Computed values

Task: estimate the DFT (PBEsol) result for WSiC2 [I-42d] (-1% biaxial strain in the (001) plane).
Answer: strain normal to the (001) plane 1.302 %

Q: What does DFT (PBE) give for SnNbBa2O6 [P4/mmm, No. 123] ((001) in-plane biaxial strain of +0.75%)?
A: The strain normal to the (001) plane is -0.478 %.

Q: What does DFT (PBEsol) give for TiHfO4 [I-4m2, No. 119] ((001) in-plane biaxial strain of +1.2%)?
A: The strain normal to the (001) plane is -1.558 %.

Task: estimate the DFT (PBEsol) result for tetragonal PbCsI3 ((001) in-plane biaxial strain of -3%).
Answer: strain normal to the (001) plane 1.344 %

Q: What does r2SCAN meta-GGA give for AlSiGeTaO8 [I-4m2, No. 119] ((001) in-plane biaxial strain of -0.5%)?
A: The strain normal to the (001) plane is 0.379 %.

Q: What does DFT (PBE) give for stannite Cu2CdSnSe4 [I-42m] (+2% biaxial strain in the (001) plane) (remark: doubtful)?
A: The strain normal to the (001) plane is -2.555 %.

Task: estimate the DFT (PBEsol) result for Al2NiCo [P4/mmm, No. 123] ((001) in-plane biaxial strain of +2%).
Answer: strain normal to the (001) plane -2.840 %

Task: estimate the r2SCAN meta-GGA result for defect chalcopyrite In2ZnSe4 ((001) in-plane biaxial strain of +1.5%).
Answer: strain normal to the (001) plane -1.562 %

Q: What does DFT (PBEsol) give for TlCu2Se2O10 [C2/m, No. 12] ((001) in-plane biaxial strain of +1.5%) (remark: doubtful)?
A: The strain normal to the (001) plane is -1.667 %.

Task: estimate the DFT-LDA result for ZrSi5N8 [I-4, No. 82] ((001) in-plane biaxial strain of +0.75%).
Answer: strain normal to the (001) plane -1.147 %

Task: estimate the DFT (PBEsol) result for MoWO6 [P4/nmm, No. 129] ((001) in-plane biaxial strain of -3%).
Answer: strain normal to the (001) plane 4.199 %

Q: What does DFT (PBEsol) give for Ir2GeSi2 [I4/mmm] (+2.25% biaxial strain in the (001) plane)?
A: The strain normal to the (001) plane is -2.026 %.

Q: What does rev-vdW-DF2 give for CdTeMoO6 [P-421m, No. 113] ((001) in-plane biaxial strain of +2.4%)?
A: The strain normal to the (001) plane is -1.657 %.

Task: estimate the DFT (PBE) result for ZrHfO4 [P-4m2, No. 115] ((001) in-plane biaxial strain of -2.25%).
Answer: strain normal to the (001) plane 1.117 %

Task: estimate the DFT (PBE) result for SnNiCuAg [F-43m, No. 216] ((001) in-plane biaxial strain of +1.5%) (remark: doubtful).
Answer: strain normal to the (001) plane -2.529 %

Q: What does DFT (PBE) give for BiSr2AsO6 [I4/m, No. 87] ((001) in-plane biaxial strain of -4.5%)?
A: The strain normal to the (001) plane is 3.626 %.

Q: What does r2SCAN meta-GGA give for RuZrSr2O6 [I4/m, No. 87] ((001) in-plane biaxial strain of +3%)?
A: The strain normal to the (001) plane is -1.798 %.

Task: estimate the DFT (PBEsol) result for BaCaTi2O6 [P4/mmm] (+1.5% biaxial strain in the (001) plane).
Answer: strain normal to the (001) plane -0.880 %

Q: What does DFT (PBE) give for Ba2HgZnO4 [P4/mmm] (-2% biaxial strain in the (001) plane)?
A: The strain normal to the (001) plane is 1.052 %.

Q: What does DFT (PBEsol) give for In2AlNSb2 [I-4m2] (-3% biaxial strain in the (001) plane)?
A: The strain normal to the (001) plane is 4.834 %.

Q: What does DFT (PBE) give for Ga2PSb [P-4m2, No. 115] ((001) in-plane biaxial strain of -1.2%)?
A: The strain normal to the (001) plane is 0.962 %.

Q: What does DFT (PBE) give for TaZrC2 [P4/mmm, No. 123] ((001) in-plane biaxial strain of +0.8%)?
A: The strain normal to the (001) plane is -0.299 %.

Q: What does DFT (PBEsol) give for PtCo2Fe3 [P4/mmm, No. 123] ((001) in-plane biaxial strain of -2.25%)?
A: The strain normal to the (001) plane is 3.715 %.

Task: estimate the DFT (PBEsol) result for In3Ag [I4/mmm, No. 139] ((001) in-plane biaxial strain of +1%).
Answer: strain normal to the (001) plane -0.754 %